{"formula": "Cd2MgS6Zn3", "sg": "P1", "xc": "HISS", "remark": "doubtful: it includes the strain energy of another functional's geometry", "mixing energy relative to CdZn2S3 and CdMg2S3 in the Cc structure [meV per atom]": 3.872}